Computed values

PBEsol+DMFT predicts that a Mg2RuSn(0001) slab (P63/mmc, no. 194) (8.6 Å thick) has a largest persistent d-electron local moment in the paramagnet of 0.108 μ_B, a largest instantaneous d-shell moment m_inst of 1.353 μ_B and a quasiparticle mass enhancement 1/Z of 1.119.

PBEsol+DMFT gives Ge-site Pt (Pt_{Ge}) in MnGaGe (P4/nmm, no. 129) (1/8 substitution) a largest persistent d-electron local moment in the paramagnet of 2.072 μ_B and a largest instantaneous d-shell moment m_inst of 2.671 μ_B.

PBEsol+DMFT predicts that a MgVO3(110) slab (Cmcm, no. 63) (4.7 Å thick) has a largest persistent d-electron local moment in the paramagnet of 0.948 μ_B and a largest instantaneous d-shell moment m_inst of 1.590 μ_B.

PBEsol+DMFT gives CsCl-type CoSi (Pm-3m) a largest persistent d-electron local moment in the paramagnet of 0.265 μ_B and a largest instantaneous d-shell moment m_inst of 1.314 μ_B.

PBEsol+DMFT gives Mn-site Zn (Zn_{Mn}) in MnAu5Al (P4/mmm, no. 123) (1/4 substitution) a largest persistent d-electron local moment in the paramagnet of 3.958 μ_B and a largest instantaneous d-shell moment m_inst of 4.025 μ_B.

PBEsol+DMFT predicts that Ru-site Cu (Cu_{Ru}) (site 1 of 4) in Ru4Ir5Co3 (P3m1, no. 156) (Cu doping level: 25%) has a largest persistent d-electron local moment in the paramagnet of 0.660 μ_B and a largest instantaneous d-shell moment m_inst of 1.633 μ_B.

PBEsol+DMFT gives a neutral vacant La site (Va_{La}) in La2Ni2Sn (P4/mbm, no. 127) (simulation box of 30 atoms) a largest persistent d-electron local moment in the paramagnet of 0.110 μ_B and a largest instantaneous d-shell moment m_inst of 1.004 μ_B.

PBEsol+DMFT gives a La2RuFeSi4(010) slab (Amm2, no. 38) (6.3 Å thick) a largest persistent d-electron local moment in the paramagnet of 1.409 μ_B, a largest instantaneous d-shell moment m_inst of 2.092 μ_B and a quasiparticle mass enhancement 1/Z of 1.713.

PBEsol+DMFT predicts that ZnNbF6 (P312, no. 149) has a largest persistent d-electron local moment in the paramagnet of 0.932 μ_B and a largest instantaneous d-shell moment m_inst of 1.327 μ_B.

PBEsol+DMFT gives a (11-20) film of Mn3N (about 8 Å thick, with Ni for the outermost Mn) a largest persistent d-electron local moment in the paramagnet of 1.181 μ_B, a largest instantaneous d-shell moment m_inst of 2.422 μ_B and a quasiparticle mass enhancement 1/Z of 1.802.

PBEsol+DMFT predicts that Mo2V2S7Se (P3m1, no. 156) has a largest persistent d-electron local moment in the paramagnet of 0.554 μ_B and a largest instantaneous d-shell moment m_inst of 1.855 μ_B.

PBEsol+DMFT gives Ni-site Au (Au_{Ni}) (next to 4 Mo and 8 Pt) in MoPt4Ni3 (C2/m, no. 12) (1/12 substitution) a largest persistent d-electron local moment in the paramagnet of 0.356 μ_B and a largest instantaneous d-shell moment m_inst of 1.821 μ_B.

PBEsol+DMFT predicts that Co substituting for Ni in NiBiAsO5 (P-1) (1 in 4) has a largest persistent d-electron local moment in the paramagnet of 2.872 μ_B and a largest instantaneous d-shell moment m_inst of 2.895 μ_B.

PBEsol+DMFT gives a (110) film of Mg2ZrTi (about 8 Å thick, with Ag for the outermost Mg) a largest persistent d-electron local moment in the paramagnet of 0.631 μ_B, a largest instantaneous d-shell moment m_inst of 1.788 μ_B and a quasiparticle mass enhancement 1/Z of 1.266.

PBEsol+DMFT predicts that Co substituting for Zn in zinc-blende ZnS (F-43m) (12.5% Co) has a largest persistent d-electron local moment in the paramagnet of 2.823 μ_B and a largest instantaneous d-shell moment m_inst of 2.860 μ_B.

PBEsol+DMFT predicts that Ni-site S (S_{Ni}) (site 1 of 2) in SrNi4O8 (R-3m, no. 166) (1/8 substitution) has a largest persistent d-electron local moment in the paramagnet of 1.720 μ_B and a largest instantaneous d-shell moment m_inst of 1.802 μ_B.

PBEsol+DMFT gives τ-MnAl (P4/mmm, no. 123) a largest persistent d-electron local moment in the paramagnet of 2.502 μ_B and a largest instantaneous d-shell moment m_inst of 2.928 μ_B.

PBEsol+DMFT gives Pd2NiSb6 (P-31m, no. 162) a largest persistent d-electron local moment in the paramagnet of 0.054 μ_B, a largest instantaneous d-shell moment m_inst of 0.967 μ_B and a quasiparticle mass enhancement 1/Z of 1.049.

PBEsol+DMFT gives MnFe2PtNi12 (I4/mmm, no. 139) a largest persistent d-electron local moment in the paramagnet of 3.699 μ_B and a largest instantaneous d-shell moment m_inst of 3.821 μ_B.

PBEsol+DMFT gives a neutral H interstitial in TiMo3C2N2 (P3m1) (32-atom cell) a largest persistent d-electron local moment in the paramagnet of 0.186 μ_B and a largest instantaneous d-shell moment m_inst of 1.729 μ_B.

PBEsol+DMFT gives trilayer nickelate La4Ni3O8 a largest persistent d-electron local moment in the paramagnet of 0.469 μ_B and a largest instantaneous d-shell moment m_inst of 1.054 μ_B.

PBEsol+DMFT predicts that a LaRhNiGa2(100) slab (P4/nmm, no. 129) (4.3 Å thick) has a largest persistent d-electron local moment in the paramagnet of 0.057 μ_B, a largest instantaneous d-shell moment m_inst of 1.193 μ_B and a quasiparticle mass enhancement 1/Z of 1.142.

PBEsol+DMFT predicts that O-site N (N_{O}) (site 1 of 3) in Cd2Mn3O8 (C2/m, no. 12) (1/16 substitution) (remark: not the ground state) has a largest persistent d-electron local moment in the paramagnet of 2.962 μ_B and a largest instantaneous d-shell moment m_inst of 3.158 μ_B.

PBEsol+DMFT gives Ti9Ge2Te16 (R3m, no. 160) (two solute atoms far from each other) a largest persistent d-electron local moment in the paramagnet of 0.103 μ_B and a largest instantaneous d-shell moment m_inst of 1.560 μ_B.

PBEsol+DMFT predicts that P substituting for O (next to 2 Ru and 1 W) in RuWO5 (Amm2) (1 in 20) has a largest persistent d-electron local moment in the paramagnet of 0.297 μ_B and a largest instantaneous d-shell moment m_inst of 1.587 μ_B.

PBEsol+DMFT gives FeZn2Al6 (P-62m) a largest persistent d-electron local moment in the paramagnet of 0.168 μ_B and a largest instantaneous d-shell moment m_inst of 1.615 μ_B.

PBEsol+DMFT gives Co-site Cu (Cu_{Co}) in RbCoF3 (P4/mmm, no. 123) (1/6 substitution) a largest persistent d-electron local moment in the paramagnet of 2.925 μ_B and a largest instantaneous d-shell moment m_inst of 2.938 μ_B.

PBEsol+DMFT predicts that Ti substituting for Hg in Cu2HgSiS4 (Pmn21) (1 in 4) has a largest persistent d-electron local moment in the paramagnet of 1.938 μ_B and a largest instantaneous d-shell moment m_inst of 2.140 μ_B.

PBEsol+DMFT gives a neutral vacant O site (Va_{O}) (4-fold site) in BaCoSe2O8 (R-3, no. 148) (simulation box of 36 atoms) a largest persistent d-electron local moment in the paramagnet of 2.869 μ_B and a largest instantaneous d-shell moment m_inst of 2.896 μ_B.

PBEsol+DMFT gives Cr substituting for Ga in zinc-blende GaP (F-43m) (1 in 27) a largest persistent d-electron local moment in the paramagnet of 3.276 μ_B and a largest instantaneous d-shell moment m_inst of 3.524 μ_B.

PBEsol+DMFT gives a FeCo5(110) slab (P4/mmm, no. 123) (10.4 Å thick) a largest persistent d-electron local moment in the paramagnet of 2.678 μ_B and a largest instantaneous d-shell moment m_inst of 2.849 μ_B.

PBEsol+DMFT predicts that Ni3Co4Ru (P4/mmm) has a largest persistent d-electron local moment in the paramagnet of 0.771 μ_B, a largest instantaneous d-shell moment m_inst of 1.615 μ_B and a quasiparticle mass enhancement 1/Z of 2.140.